We ran DFT (r2SCAN) on OSi3Ti5 (P63/mcm) and found that its interband part of Im ε(ω) at a photon energy of 0.5 eV is 65, its interband part of Im ε(ω) at a photon energy of 0.75 eV is 41, its interband part of Im ε(ω) at a photon energy of 1 eV is 27, its interband part of Im ε(ω) at a photon energy of 1.25 eV is 25, its interband part of Im ε(ω) at a photon energy of 1.5 eV is 24 and its interband part of Im ε(ω) at a photon energy of 2 eV is 20. When Ba2ZrOSe3 (Immm) is calculated with r2SCAN+rVV10, the elastic modulus c44 is 25.9 GPa, the elastic modulus c55 is 9.3 GPa and the elastic modulus c66 is 42.6 GPa. We ran DFT (r2SCAN) on BaBiCeO6Sr (P-1) and found that its Bi 6s electron count per atom (filled states) is 1.4, its Bi 6s-band center vs. VBM (occupied states) is -9.26 eV, its Bi 6p electron count per atom (filled states) is 1.2, its Bi 6p-band center vs. VBM (occupied states) is -4.69 eV, its O 2p electron count per atom (filled states) is 5.0 and its O 2p-band center vs. VBM (occupied states) is -2.92 eV. We ran DFT (r2SCAN) on Ag5YZn2 (Immm) and found that its elastic modulus c11 is 83.7 GPa, its elastic modulus c12 is 84.4 GPa, its elastic modulus c13 is 80.9 GPa, its elastic modulus c22 is 138 GPa, its elastic modulus c23 is 66.5 GPa and its elastic modulus c33 is 125 GPa.